First-principles data

Compound, Symmetry, Case, Functional, Lattice constant a_avg expressed for the parent unit cell [Å], Average lattice constant ⟨c⟩ in terms of the host cell [Å]
Ru, P6₃/mmc, "ordered substitutional alloy with Sc occupying 1/16 of the Ru sites, neutral Ru15Sc cell of symmetry P-6m2", RPBE, 2.749, 4.367